First-principles data

We ran PBE+D3(BJ) on a neutral Se vacancy (V_Se) (site 3 of 3) in HfSeTe in P3m1, #156 (calculated in a cell of 36 atoms) and found that its avg. 1NN radial relaxation around the defect (+ outward, − inward) is 0.039 Å and its largest atomic shift in the host crystal is 0.040 Å.
We ran DFT (PBEsol) on a neutral Ba vacancy (V_Ba) (site 2 of 2) in Sn₂ZrBa₃O₉ in P3̄m1, #164 (calculated in a cell of 45 atoms) and found that its avg. 1NN radial relaxation around the defect (+ outward, − inward) is 0.115 Å and its largest atomic shift in the host crystal is 0.147 Å.
We ran DFT (PBE) on a neutral Ga vacancy (V_Ga) (site 2 of 3) in AlGa₃O₆ in Cm, #8 (calculated in a cell of 40 atoms) and found that its avg. 1NN radial relaxation around the defect (+ outward, − inward) is 0.053 Å and its largest atomic shift in the host crystal is 0.170 Å.
We ran DFT (PBE) on a neutral Fe antisite on the As site (Fe_As) in löllingite (iron diarsenide) (calculated in a cell of 24 atoms) and found that its avg. 1NN radial relaxation around the defect (+ outward, − inward) is 0.009 Å and its largest atomic shift in the host crystal is 0.098 Å.
When a neutral Mg vacancy (V_Mg) in spinel magnesium gallium oxide (calculated in a cell of 28 atoms) is calculated with DFT (PBEsol), the avg. 1NN radial relaxation around the defect (+ outward, − inward) is 0.116 Å and the largest atomic shift in the host crystal is 0.125 Å.
When a neutral Bi vacancy (V_Bi) in anti-ThCr2Si2-type BiLa₂O₂ (calculated in a cell of 25 atoms) is calculated with r2SCAN meta-GGA, the avg. 1NN radial relaxation around the defect (+ outward, − inward) is -0.036 Å and the largest atomic shift in the host crystal is 0.155 Å.
We ran DFT (PBEsol) on a neutral Sc antisite on the La site (Sc_La) in ScLaSb in I4/mmm, #139 (calculated in a cell of 30 atoms) and found that its avg. 1NN radial relaxation around the defect (+ outward, − inward) is -0.079 Å and its largest atomic shift in the host crystal is 0.104 Å.
When a neutral O vacancy (V_O) (next to 2 Hf and 1 Zr) in TiZrHf₂O₈ in Cmmm, #65 (calculated in a cell of 24 atoms) is calculated with r2SCAN meta-GGA, the avg. 1NN radial relaxation around the defect (+ outward, − inward) is -0.008 Å and the largest atomic shift in the host crystal is 0.036 Å.